Formula	Symmetry	expt.	Theory	Result
cubic K2Sn2O3	-	-	r²SCAN + spin-orbit coupling	spin splitting of the valence band 0.00 meV; spin-orbit-induced spin splitting in the conduction band 100 meV; spin-splitting strength α in the conduction band 0.77 eV Å
Rb2PbCeSe4	P2/m	-	r²SCAN+rVV10	first-neighbor distance r(Ce–Se) 2.83 angstrom; first-neighbor distance r(Pb–Se) 3.06 angstrom; first-neighbor distance r(Rb–Se) 3.36 angstrom
K2NpMoO6	I4/mmm	-	r²SCAN+U	Np spin moment magnitude (with SOC) 0.86 μB; Mo spin moment magnitude (with SOC) 1.00 μB
Sr2Mn(BO3)2	R-3m	-	r²SCAN+U	E_f -2.90 eV/atom
Ag2GaBSe4	I-4	-	r²SCAN	bulk/shear modulus ratio 4.27; longitudinal speed of sound 3.86 km s⁻¹; v_t 1.63 km s⁻¹; v_m 1.84 km s⁻¹; Debye temperature θ_D 196 K; κ_ph,min 0.51 W/m·K
BaSnP2Se8	P-3	-	r²SCAN+rVV10	cell volume per atom 26.4 Å^3/atom
cubic RbMnCl3	-	RbMnCl3 (phase not stated): ordered moment = 3.9 μB (for Mn, 4.2 K, from (100)+(003)+(101) magnetic lines, neutron diffraction)	HSE	size of the largest magnetic moment inside any manganese atomic sphere 4.48 μB
Zr2Zn3	Fdd2	-	r²SCAN	DOS at E_F 0.63 per eV per atom
AgAsSe2	R-3	-	r²SCAN+rVV10	DOS-weighted average of E − E_VBM over occupied Se 4p states -3.04 eV
Mg3ZnAl	C2/m	-	r²SCAN	absorption cross section per particle volume (C_abs/V) for a small sphere immersed in water, 400 to 700 nm 6.0 μm²/μm³; absorption cross section per particle volume (C_abs/V) for a small sphere immersed in water, 700 to 1350 nm 2.5 μm²/μm³
Mg14HfZn	P-6m2	-	r²SCAN	interstitial electron count per f.u. 0.27
K2Li2IrO4	C2/m	-	r²SCAN	first-neighbor distance r(Li–O) 1.85 angstrom; first-neighbor distance r(Ir–O) 2.05 angstrom; first-neighbor distance r(K–O) 2.68 angstrom